First-principles data

3-layer stack of BN in Ab Ca Ab stacking, stacking written from the bottom layer up, anion sites capitalized, field-effect doping with two symmetric gates, 300 K electronic temperature, no relaxation upon doping
functional: r2SCAN+rVV10
remark: not checked against measurements
share of the carriers on layer 1 from the bottom with 0.3×10¹³ holes per cm²: 0.16
share of the carriers on layer 2 from the bottom with 0.3×10¹³ holes per cm²: 0.69
share of the carriers on layer 3 from the bottom with 0.3×10¹³ holes per cm²: 0.16

a 3-layer stack of InSe in AbbA CaaC AbbA stacking, sites lettered from the bottom, anions in capitals, doped by two symmetric gates, carriers at 300 K, atoms held fixed
functional: r2SCAN+rVV10
remark: not checked against measurements
share of the carriers on layer 1 from the bottom with 0.3×10¹³ holes per cm²: 0.26
share of the carriers on layer 2 from the bottom with 0.3×10¹³ holes per cm²: 0.49
share of the carriers on layer 3 from the bottom with 0.3×10¹³ holes per cm²: 0.26
share of the carriers on layer 1 from the bottom with 0.3×10¹³ electrons per cm²: 0.31
share of the carriers on layer 2 from the bottom with 0.3×10¹³ electrons per cm²: 0.38
share of the carriers on layer 3 from the bottom with 0.3×10¹³ electrons per cm²: 0.31

few-layer MoS₂ (N = 3) in the AbA CaC AbA configuration, stacking written from the bottom layer up, anion sites capitalized, field-effect doping with two symmetric gates, 300 K electronic temperature, no relaxation upon doping
functional: rev-vdW-DF2 with spin-orbit coupling
remark: not checked against measurements
share of the carriers on layer 1 from the bottom with 0.3×10¹³ holes per cm²: 0.22
share of the carriers on layer 2 from the bottom with 0.3×10¹³ holes per cm²: 0.55
share of the carriers on layer 3 from the bottom with 0.3×10¹³ holes per cm²: 0.22
share of the carriers on layer 1 from the bottom with 0.3×10¹³ electrons per cm²: 0.22
share of the carriers on layer 2 from the bottom with 0.3×10¹³ electrons per cm²: 0.56
share of the carriers on layer 3 from the bottom with 0.3×10¹³ electrons per cm²: 0.22